Calculated properties

When a free pair of neutral aluminum and bismuth atoms (lowest electronic state found) is calculated with scalar-relativistic r2SCAN, the E_HOMO at R = 0.6 Å is -2.97 eV, the E_HOMO at R = 0.7 Å is -3.86 eV, the E_HOMO at R = 0.8 Å is -7.10 eV, the E_HOMO at R = 0.9 Å is -7.26 eV, the E_HOMO at R = 1 Å is -7.22 eV and the E_HOMO at R = 1.1 Å is -6.91 eV.

We ran scalar-relativistic r2SCAN on a free pair of neutral boron and technetium atoms (lowest electronic state found) and found that its E_HOMO at R = 0.4 Å is -4.11 eV, its E_HOMO at R = 0.45 Å is -3.78 eV, its E_HOMO at R = 0.5 Å is -3.53 eV, its E_HOMO at R = 0.6 Å is -3.22 eV, its E_HOMO at R = 0.7 Å is -3.06 eV and its E_HOMO at R = 0.8 Å is -2.98 eV.

We ran scalar-relativistic r2SCAN on a free pair of neutral yttrium and lead atoms (lowest electronic state found) and found that its E_HOMO at R = 2.4 Å is -3.98 eV and its E_HOMO at R = 2.6 Å is -3.76 eV.

We ran scalar-relativistic r2SCAN on a free pair of neutral rhodium and tantalum atoms (lowest electronic state found) and found that its E_HOMO at R = 0.35 Å is -1.91 eV, its E_HOMO at R = 0.4 Å is -3.45 eV, its E_HOMO at R = 0.45 Å is -3.64 eV, its E_HOMO at R = 0.5 Å is -3.62 eV, its E_HOMO at R = 0.6 Å is -2.73 eV and its E_HOMO at R = 0.7 Å is -4.20 eV.

When an isolated pair of neutral Ne and Ag atoms (lowest electronic state found) is calculated with scalar-relativistic r2SCAN, the E_HOMO at R = 0.2 Å is -5.08 eV, the E_HOMO at R = 0.25 Å is -4.97 eV, the E_HOMO at R = 0.3 Å is -4.86 eV, the E_HOMO at R = 0.35 Å is -4.71 eV, the E_HOMO at R = 0.4 Å is -3.73 eV and the E_HOMO at R = 0.45 Å is -4.13 eV.

We ran scalar-relativistic r2SCAN on a free pair of neutral bromine and osmium atoms (lowest electronic state found) and found that its E_HOMO at R = 1.4 Å is -4.28 eV, its E_HOMO at R = 1.5 Å is -4.92 eV, its E_HOMO at R = 1.6 Å is -5.05 eV, its E_HOMO at R = 1.8 Å is -4.96 eV, its E_HOMO at R = 2 Å is -4.87 eV and its E_HOMO at R = 2.2 Å is -4.93 eV.

When a neutral Ge atom interacting with a second neutral Ge atom in vacuum (lowest electronic state found) is calculated with scalar-relativistic r2SCAN, the E_HOMO at R = 0.25 Å is -1.64 eV, the E_HOMO at R = 0.3 Å is -3.05 eV, the E_HOMO at R = 0.35 Å is -5.45 eV, the E_HOMO at R = 0.4 Å is -4.25 eV, the E_HOMO at R = 0.45 Å is -3.76 eV and the E_HOMO at R = 0.5 Å is -1.85 eV.

We ran scalar-relativistic r2SCAN on a free pair of neutral neon and lanthanum atoms (lowest electronic state found) and found that its E_HOMO at R = 1.1 Å is -3.07 eV, its E_HOMO at R = 1.2 Å is -3.11 eV, its E_HOMO at R = 1.3 Å is -3.13 eV, its E_HOMO at R = 1.4 Å is -3.08 eV, its E_HOMO at R = 1.5 Å is -3.01 eV and its E_HOMO at R = 1.6 Å is -2.96 eV.